Calculated properties

## PSSe3Y (P-1), 300 K
r²SCAN+rVV10 results
lattice thermal conductivity within one 100 nm grain (a): 1.1 W/(m K)
lattice thermal conductivity within one 100 nm grain (b): 0.82 W/(m K)
lattice thermal conductivity within one 100 nm grain (c): 0.34 W/(m K)

## Ba3O9W2 (R-3m), conduction electrons
HSE06+SOC results
Seebeck coefficient at 600 K (doping 1e+18 per cm³): -614 μV/K
Seebeck coefficient at 600 K (doping 1e+19 per cm³): -417 μV/K
Seebeck coefficient at 600 K (doping 1e+20 per cm³): -228 μV/K
Seebeck coefficient at 600 K (doping 1e+21 per cm³): -89 μV/K

## GdBO3 (C2/c)
r²SCAN results
rms displacement along one axis at 298 K (Gd): 0.061 Å
rms displacement along one axis at 298 K (B): 0.063 Å
rms displacement along one axis at 298 K (O): 0.071 Å

## Mn5Si3-type pentaniobium trisilicide, Si(2p3/2) photoemission peak
HSE06 results
binding energy from the Fermi level: 98.71 eV

## BrEuHO (C2/m)
r²SCAN results
rms displacement along one axis at 0 K (Eu): 0.041 Å
rms displacement along one axis at 0 K (O): 0.066 Å
rms displacement along one axis at 0 K (H): 0.156 Å
rms displacement along one axis at 0 K (Br): 0.052 Å

## CuLiO (I4/mmm)
r²SCAN results
isochoric specific heat at 298 K: 0.670 J/(g K)

## Co3CuS8Sn2 (Imm2), 600 K
r²SCAN results
frequency below which heat is carried (50%): 46 cm-1
frequency below which heat is carried (90%): 105 cm-1

## AlLa3NiS7 (P6_3)
r²SCAN and HSE06 results
remark: signs depend on the cell's orientation
piezoelectric stress coefficient (e14): -0.07 C/m²
piezoelectric stress coefficient (e15): 0.06 C/m²
piezoelectric stress coefficient (e31): 0.12 C/m²
piezoelectric stress coefficient (e33): -1.56 C/m²

## ordered Sn0.5Ge0.25Si0.25 (I-42d)
r²SCAN results
rms displacement at 298 K (Sn, c): 0.096 Å
rms displacement at 298 K (Sn, perpendicular to c): 0.098 Å
rms displacement at 298 K (Ge, c): 0.097 Å
rms displacement at 298 K (Ge, perpendicular to c): 0.098 Å
rms displacement at 298 K (Si, c): 0.095 Å
rms displacement at 298 K (Si, perpendicular to c): 0.097 Å

## arsenic triselenide (As2Se3) (P-1), conduction electrons
HSE06+SOC results
Seebeck coefficient at 600 K (doping 1e+18 per cm³): -596 μV/K
Seebeck coefficient at 600 K (doping 1e+19 per cm³): -398 μV/K
Seebeck coefficient at 600 K (doping 1e+20 per cm³): -208 μV/K
Seebeck coefficient at 600 K (doping 1e+21 per cm³): -56 μV/K

## Ag2CuTaTe4 (P-42m)
r²SCAN and r²SCAN+rVV10 results
remark: signs depend on the cell's orientation
Pockels coefficient (r63): -0.60 pm/V
Pockels coefficient (r41): -0.20 pm/V

## Ca2O5Te (C2/c), 600 K
r²SCAN results
median free path (heat carriers): 11 nm
median speed (heat carriers): 3.7 km/s
median lifetime (heat carriers): 2.4 ps

## lithium pyroarsenate (Li4As2O7) (P-1), p-type conduction
r²SCAN+SOC results
remark: The holes are so heavy that they may hop rather than move in bands, which the calculation assumes
Seebeck coefficient at 600 K (doping 1e+18 per cm³): 781 μV/K
Seebeck coefficient at 600 K (doping 1e+19 per cm³): 583 μV/K
Seebeck coefficient at 600 K (doping 1e+20 per cm³): 384 μV/K
Seebeck coefficient at 600 K (doping 1e+21 per cm³): 186 μV/K

## silver ferricyanide (Ag3Fe(CN)6) (P-31m)
r²SCAN results
highest phonon frequency: 2225 cm-1
mean phonon frequency: 513 cm-1
Debye temperature of the mean phonon frequency: 984 K
widest phonon gap: 1598 cm-1
zero point energy: 95.4 meV/atom
isochoric specific heat at 298 K: 0.544 J/(g K)

## strontium metavanadate (SrV2O6) (C2/c)
r²SCAN results
strongest Raman line: 986 cm-1
strongest Raman line percent of area: 33
strongest Raman line efficiency: 250 ×10⁻⁹ per cm per sr
total Raman efficiency: 760 ×10⁻⁹ per cm per sr
mean electronic permittivity: 3.12

## AuBiO3 (Pnma), 300 K
r²SCAN+rVV10 results
frequency below which heat is carried in 100 nm grains (50%): 52 cm-1
frequency below which heat is carried in 100 nm grains (90%): 166 cm-1

## KO6SV (P2_12_12_1)
r²SCAN results
electronic permittivity: 3.16
ionic permittivity: 6.75
refractive index: 1.78
birefringence: 0.154
reflectance below the gap: 0.078
electronic polarisability: 12.5 Å³ per formula unit

## F8OW2 (P1)
r²SCAN+U+rVV10 and HSE06 results
remark: signs depend on the cell's orientation
piezoelectric strain coefficient (d11): -0.5 pC/N
piezoelectric strain coefficient (d12): 0.5 pC/N
piezoelectric strain coefficient (d13): 0.2 pC/N
piezoelectric strain coefficient (d14): -0.3 pC/N
piezoelectric strain coefficient (d15): 1.1 pC/N
piezoelectric strain coefficient (d16): 0.8 pC/N

## BaAgTeF (P4/nmm), holes
r²SCAN+SOC results
Seebeck coefficient at 600 K (doping 1e+18 per cm³): 562 μV/K
Seebeck coefficient at 600 K (doping 1e+19 per cm³): 364 μV/K
Seebeck coefficient at 600 K (doping 1e+20 per cm³): 173 μV/K
Seebeck coefficient at 600 K (doping 1e+21 per cm³): 63 μV/K

## Au2BaGeSe4 (I222)
r²SCAN+rVV10 results
formation energy: -0.77 eV/atom

## MnPt3Se8 (R-3m), 300 K
r²SCAN+rVV10 results
frequency below which heat is carried (50%): 47 cm-1
frequency below which heat is carried (90%): 84 cm-1

## zinc-blende beryllium sulfide, 300 K
r²SCAN results
median free path (heat carriers): 150 nm
median speed (heat carriers): 4.9 km/s
median lifetime (heat carriers): 28 ps

## laihunite (Fe3O8Si2), 600 K
r²SCAN+U results
lattice thermal conductivity within one 100 nm grain (a): 2.9 W/(m K)
lattice thermal conductivity within one 100 nm grain (b): 3.3 W/(m K)
lattice thermal conductivity within one 100 nm grain (c): 3.0 W/(m K)

## CaInVF6 (P312)
r²SCAN+U results
vibrational free energy (50 K): 43 meV/atom
vibrational free energy (100 K): 38 meV/atom
vibrational free energy (200 K): 20 meV/atom
vibrational free energy (298 K): -8 meV/atom
vibrational free energy (600 K): -133 meV/atom
vibrational free energy (1000 K): -356 meV/atom